Calculated properties

Compound & Space group & System & Method & Result \\
\hline
FePd3PtNi3 & P-4m2 & - & PET-OMat-S (machine-learned potential) & volume 13.3 Å³/atom \\
TaMoN2 & P-6m2 & - & PET-OMat-S (machine-learned potential) & volume 10.6 Å³/atom \\
trigonal ordered GaSe$_{0.75}$S$_{0.25}$ & P3m1 & - & PBE & calculated band gap 0.90 eV \\
monoclinic ordered Si$_{0.25}$Ge$_{1.75}$Mo & Pm & -0.5% biaxial strain in the (001) plane & PBE & density of states within about 0.4 eV of the Fermi level 0.148 states/eV per atom; energy relative to the unstrained cell 0.875 meV/atom; mean in-plane stress, positive in tension -1.738 GPa \\